Simulation summary

At the the study of a defect (r2SCAN, against HSE06's band edges, with one trapped carrier's self-interaction removed) level, the Li interstitial in cubic Sc3Ga5O12 (Ia-3d) shows a defect formation energy for a midgap Fermi level, minimized over the allowed atomic chemical potentials of 1.55 eV and an interstitial formation energy at mid-gap (elemental reference) of -0.79 eV.
According to r2SCAN+rVV10, monoclinic K3(SH)S (P21/c) has a mean atomic volume of 27 A^3/atom.
At the HSEsol level, K3AsS4 (I-43m) (no spin) shows a mean atomic volume of 27 A^3/atom.
According to the study of adsorption in HSE06+D4 (starting from r2SCAN's structures), the orthorhombic Nb2CuSi2 (112) surface (Immm) has an oxygen adsorption energy E_ads at the HSE06-D4 level of -1.572 eV.